## fluorinated monoclinic HfO₂(-111) surface (18.3 F/nm²), surface Hf atom (bonded to 4 F and 4 O; 2.3 Å below the adsorbate-free surface's top heavy atom) beside intact adsorbed BF3, surface concentration Γ = 0.76 nm⁻²
HSE06 ΔSCF on r2SCAN+rVV10 geometries results
remark: its lab check passed, but had no case like this; the surface is metastable, as it has a lower form; a bond of the surface opens; less sure for a transition metal in a compound
EB(Hf 4f7/2) − EB(substrate Hf 4f7/2): 1.37 eV